We ran PBEsol on Ge2LaPdSi (I4mm, No. 107) ((100) in-plane biaxial strain of +2%, no out-of-plane cell relaxation) and found that its lowest optical phonon at the zone centre (negative if imaginary) is 85.78 cm⁻¹.
When AlCaGa2Zn (I-4m2, No. 119) (under biaxial strain of -1.5% in the (001) plane) is calculated with HSE06, the lowest optical phonon at the zone centre (negative if imaginary) is 96.81 cm⁻¹.
When Mg2S4TeZn3 (R3m, No. 160) is calculated with MACE-MPA-0 (machine-learned potential), the lowest optical phonon at the zone centre (negative if imaginary) is 22.04 cm⁻¹.
We ran SevenNet-l3i5 (machine-learned potential) on PbSe2 (I4/mcm, No. 140) and found that its lowest optical phonon at the zone centre (negative if imaginary) is 30.54 cm⁻¹.
When IrNb2Pt5 (I4/mmm, No. 139) (-2% uniaxial strain parallel to [100]) is calculated with r2SCAN, the lowest optical phonon at the zone centre (negative if imaginary) is 60.77 cm⁻¹.
We ran SevenNet-0 (machine-learned potential) on Ni2W (Immm, No. 71) (under biaxial strain of -1% in the (001) plane) and found that its lowest optical phonon at the zone centre (negative if imaginary) is 139.6 cm⁻¹.
When Ga2In5N7 (R3m, No. 160) is calculated with PBEsol, the lowest optical phonon at the zone centre (negative if imaginary) is 40.91 cm⁻¹, the mean lattice thermal conductivity at 300 K is 47.00 W/(m K), the lattice thermal conductivity across the c axis at 300 K is 53.12 W/(m K), the lattice thermal conductivity along the c axis at 300 K is 34.77 W/(m K) and the mean lattice thermal conductivity at 300 K with a single isotope of each element is 47.98 W/(m K).
We ran r2SCAN on alpha-CW (applied [0001]–[11-20] shear of +4.5%) and found that its lowest optical phonon at the zone centre (negative if imaginary) is 525.7 cm⁻¹.
We ran PBEsol on O2S3Sb2Sr2 (C2/m, No. 12) ((001) in-plane biaxial strain of +2.4%, no out-of-plane cell relaxation) and found that its lowest optical phonon at the zone centre (negative if imaginary) is -69.10 cm⁻¹.
We ran PET-MAD-S 1.6 (machine-learned potential) on AgCuZnSiTe4 (I-4) and found that its lowest optical phonon at the zone centre (negative if imaginary) is 46.95 cm⁻¹, its mean lattice thermal conductivity at 300 K is 3.798 W/(m K), its lattice thermal conductivity across the c axis at 300 K is 4.069 W/(m K), its lattice thermal conductivity along the c axis at 300 K is 3.258 W/(m K) and its mean lattice thermal conductivity at 300 K with a single isotope of each element is 3.852 W/(m K).
When tetragonal AgGaS2 (under biaxial strain of -3% in the (110) plane) is calculated with HSE06, the lowest optical phonon at the zone centre (negative if imaginary) is 31.90 cm⁻¹.
When AuBaGaLa (F-43m, No. 216) is calculated with r2SCAN, the lowest optical phonon at the zone centre (negative if imaginary) is 48.03 cm⁻¹.